With Boltzmann equation in r²SCAN, we obtain for Na2CaCrRe2B9P15 (Cm, #8) (temperature: 300) a mean lattice thermal conductivity at 300 K by the Boltzmann equation in r2SCAN of 17.73 W/(m K), a lattice thermal conductivity in r2SCAN at 300 K in the worst direction of 4.55 W/(m K), a ratio of the lattice thermal conductivity in r2SCAN at 300 K in the best direction to that in the worst of 5.4, a mean width of the phonons, as a share of their frequency, in r2SCAN at 300 K of 0.4 % and a share of the lattice thermal conductivity that is tunnelling between modes at 300 K by the Boltzmann equation in r2SCAN of 2.26 %.